Computed values

formula; space group; functional; result
NaPo3Y2; P-3m1; DFT-PBEsol; "logarithmic average phonon frequency ω_log 8.0 meV; λ⟨ω²⟩ 41 meV²"
ScZrPS; P4/mmm; DFT-PBEsol; "logarithmic average phonon frequency ω_log 18.0 meV; λ_L (clean limit) 40 nm; coherence length ξ of the defect-free superconductor 141 nm; superconducting gap anisotropy on the Fermi surface 57 %; λ⟨ω²⟩ 322 meV²; μ₀H_c(0 K) 44 mT"
InTe; Fm-3m; DFT-PBEsol; "logarithmic average phonon frequency ω_log 8.4 meV; λ_L (clean limit) 37 nm; coherence length ξ of the defect-free superconductor 561 nm; superconducting gap anisotropy on the Fermi surface 29 %; λ⟨ω²⟩ 61 meV²"
AlLi2Zn; F-43m; DFT-r2SCAN; "logarithmic average phonon frequency ω_log 23.2 meV; λ_ep⟨(ħω)²⟩ with the r²SCAN functional 276 meV²"
shandite-type In2Ni3Se2; -; DFT-PBEsol; "logarithmic average phonon frequency ω_log 13.0 meV; λ⟨ω²⟩ 93 meV²"
GeLi4Si; R3m; DFT-PBEsol; "logarithmic average phonon frequency ω_log 19.6 meV; λ⟨ω²⟩ 188 meV²"
AuRa3; Immm; DFT-PBEsol; "logarithmic average phonon frequency ω_log 4.2 meV; λ⟨ω²⟩ 7 meV²"
Hg2Rh; P4/mmm; DFT-PBEsol; "logarithmic average phonon frequency ω_log 9.3 meV; λ⟨ω²⟩ 21 meV²"
BeTi2; I4/mcm; DFT-PBEsol; "logarithmic average phonon frequency ω_log 22.5 meV; λ_L (clean limit) 95 nm; coherence length ξ of the defect-free superconductor 2119 nm; λ⟨ω²⟩ 290 meV²"
ReTc2Ti; I4/mmm; DFT-PBEsol; "logarithmic average phonon frequency ω_log 16.8 meV; λ_L (clean limit) 58 nm; coherence length ξ of the defect-free superconductor 29 nm; superconducting gap anisotropy on the Fermi surface 43 %; λ⟨ω²⟩ 340 meV²"
N4ScTi3; I4/mmm; DFT-PBEsol; "logarithmic average phonon frequency ω_log 36.7 meV; λ_L (clean limit) 39 nm; coherence length ξ of the defect-free superconductor 135 nm; superconducting gap anisotropy on the Fermi surface 67 %; λ⟨ω²⟩ 1082 meV²"
LiYCSe; C2/m; DFT-PBEsol; "logarithmic average phonon frequency ω_log 20.8 meV; λ_L (clean limit) 84 nm; coherence length ξ of the defect-free superconductor 63 nm; superconducting gap anisotropy on the Fermi surface 39 %; λ⟨ω²⟩ 1237 meV²"
Ga2LiPd; Fm-3m; DFT-PBEsol; "logarithmic average phonon frequency ω_log 11.8 meV; λ_L (clean limit) 33 nm; coherence length ξ of the defect-free superconductor 3169 nm; λ⟨ω²⟩ 125 meV²; μ₀H_c(0 K) 2 mT"
B2 ScAl; Pm-3m; DFT-PBEsol; "logarithmic average phonon frequency ω_log 18.7 meV; λ⟨ω²⟩ 90 meV²"
PRuTa4; P4/mcc; DFT-PBEsol; "logarithmic average phonon frequency ω_log 11.0 meV; λ_L (clean limit) 116 nm; coherence length ξ of the defect-free superconductor 6 nm; superconducting gap anisotropy on the Fermi surface 34 %; λ⟨ω²⟩ 331 meV²"
HfOs; Pm-3m; DFT-PBEsol; "logarithmic average phonon frequency ω_log 17.5 meV; λ⟨ω²⟩ 30 meV²"